First-principles data

| Crystal | System | Method | Remark | Dissociation energy at 0 K [eV] |
|---|---|---|---|---|
| gas-phase dissociation ZnMe(OCH2CF3)⁺ → ZnMe + OCH2CF3⁺ (rearranged) | - | ωB97M-V//ωB97X-D3(BJ) | not checked against measurements | 2.13 |
| gas-phase dissociation MoCp2(OMe)⁻ → MoCp(OMe) + Cp⁻ | - | ωB97M-V//ωB97X-D3(BJ) | not checked against measurements | 2.23 |
| gas-phase dissociation of the loosely bound CHF3⁻ complex into CHF2⁻ and F | - | ωB97M-V//ωB97X-D3(BJ) | not checked against measurements; the ion is at best metastable | 3.74 |
| the gas-phase dissociation SiOF(OH)⁻ → SiOF + OH⁻ | - | ωB97M-V//ωB97X-D3(BJ) | not checked against measurements | 4.59 |
| S loss from MoSCl3⁺ to give MoCl3⁺ in the gas phase | - | ωB97M-V//ωB97X-D3(BJ) | not checked against measurements | 4.49 |
| gas-phase elimination of the CF3⁻ anion from SiH2(CF3)⁻ to leave SiH2 | - | ωB97M-V//ωB97X-D3(BJ) | not checked against measurements | 3.02 |
| gas-phase dissociation MoMeF3⁻ → MoMeF2⁻ + F | - | ωB97M-V//ωB97X-D3(BJ) | not checked against measurements | 5.38 |
| H loss from SiH2(OSiH3)⁺ to give SiH(OSiH3)⁺ in the gas phase | - | ωB97M-V//ωB97X-D3(BJ) | not checked against measurements | 3.72 |
| the gas-phase dissociation CoCl2(py)⁻ → CoCl(py) + Cl⁻ | py: pyridine | ωB97M-V//ωB97X-D3(BJ) | not checked against measurements | 1.62 |
| gas-phase dissociation RuCp(CO)⁺ → Ru(CO)⁺ + Cp | - | ωB97M-V//ωB97X-D3(BJ) | not checked against measurements; unsure, as CCSD(T) disagrees | 4.57 |
| the gas-phase dissociation CuCp(thf)⁺ → CuCp⁺ + THF | thf: tetrahydrofuran | ωB97M-V//ωB97X-D3(BJ) | not checked against measurements; the double hybrid and the other functionals disagree | 2.09 |
| the gas-phase dissociation HfCp2F2⁻ → HfCp2F + F⁻ | - | ωB97M-V//ωB97X-D3(BJ) | not checked against measurements; more diffuse functions might bind the anion more; the ion is at best metastable; a dipole-bound anion wouldn't show in this basis | 2.68 |